First-principles data

ZrTeHI (R3m, No. 160) by rVV10 => GH 21.71 GPa, Hill-averaged Young's modulus 54.67 GPa, C11 112.5 GPa, C12 31.88 GPa, C13 11.71 GPa
TiAuTl (F-43m, No. 216) by r2SCAN => GH 34.68 GPa, Hill-averaged Young's modulus 94.22 GPa, C11 142.5 GPa, C12 95.02 GPa, C44 44.70 GPa, Poisson's ratio νH in the Hill approximation 0.358
Sb₄Te₃SeBr₄ (P3m1, No. 156) by HSE06+D3 => GH 11.27 GPa, Hill-averaged Young's modulus 28.07 GPa, C11 56.51 GPa, C12 15.21 GPa, C13 7.62 GPa, C33 18.24 GPa
BaSrTlInI₆ (R3, No. 146) by SevenNet-l3i5 (machine-learned potential) => GH 2.17 GPa, Hill-averaged Young's modulus 6.12 GPa, C11 15.08 GPa, C12 11.38 GPa, C13 9.96 GPa, C33 11.16 GPa
LaYBi (I4/mmm, No. 139) by SevenNet-0 (machine-learned potential) => GH 19.34 GPa, Hill-averaged Young's modulus 51.73 GPa, C11 67.80 GPa, C12 46.28 GPa, C13 40.06 GPa, C33 91.02 GPa
Cs₃Rb₂CuBiSb (R3m, No. 160) by HSE06 => GH 6.10 GPa, Hill-averaged Young's modulus 15.77 GPa, alloy formation enthalpy from the R-3m parent compounds Cs₃Rb₂CuSb₂ and Cs₃Rb₂CuBi₂ 0.548 meV per atom, Poisson's ratio νH in the Hill approximation 0.293, longitudinal acoustic velocity (polycrystalline average) 2.138 km/s, speed of sound (shear waves, polycrystal) 1.156 km/s
Au₈Ag₃ (C2/m, No. 12) by EAM (force field) => GH 31.96 GPa, Hill-averaged Young's modulus 89.70 GPa, Poisson's ratio νH in the Hill approximation 0.403, longitudinal acoustic velocity (polycrystalline average) 3.397 km/s, speed of sound (shear waves, polycrystal) 1.368 km/s, θD^el 180.2 K
Hg₂SiGeO₆ (R-3, No. 148) by MACE-MPA-0 (machine-learned potential) => GH 76.31 GPa, Hill-averaged Young's modulus 200.5 GPa, highest Gamma-point phonon wavenumber of the calculated cell 659.2 cm⁻¹, alloy formation enthalpy from the R-3c parent compounds HgGeO₃ and HgSiO₃ 2.836 meV per atom, Poisson's ratio νH in the Hill approximation 0.314, longitudinal acoustic velocity (polycrystalline average) 5.510 km/s